First-principles data

Formula  Symmetry  Theory  Result
Al4 Au3 Cu1 La2  P-4m2, No. 115  r2SCAN  electrons per atom (filled shells, La 5d) 2.2; band centre from the Fermi level (filled shells, La 5d) -2.24 eV; electrons per atom (filled shells, La 4f) 0.1; band centre from the Fermi level (filled shells, La 4f) -1.90 eV; electrons per atom (filled shells, Cu 3d) 9.7; band centre from the Fermi level (filled shells, Cu 3d) -3.07 eV
Ir1 Mg3 Y3 Zn2  P-62m, No. 189  r2SCAN  states at the Fermi level per eV per atom of its element (Y 4d) 1.82; states at the Fermi level per eV per atom of its element (Ir 5d) 0.46; states at the Fermi level per eV per atom of its element (Zn 3d) 0.016
Ca1 O20 P7 Y1  C2/c, No. 15  r2SCAN  electron density of states mass 0.57 m_e; effective density of conduction states at 300 K 1.1e+19 per cm³; distance to the next conduction band 0.69 eV; hole mass 25 m_e; hole density of states mass 11 m_e; effective density of valence states at 300 K 9.8e+20 per cm³
K2SrZn2O4  C2/m  r2SCAN  electrons per atom (filled shells, K 3p) 6.0; band centre from the valence band top (filled shells, K 3p) -12.56 eV; electrons per atom (filled shells, Zn 3d) 9.9; band centre from the valence band top (filled shells, Zn 3d) -4.89 eV; electrons per atom (filled shells, O 2p) 5.3; band centre from the valence band top (filled shells, O 2p) -1.40 eV